Simulation summary

Formula	Space group	System	Theory	Defect formation energy [eV]
CaCoNiGe₂	#119	neutral germanium self-interstitial, 25-atom cell, chemical potentials of the pure elements	r²SCAN	3.19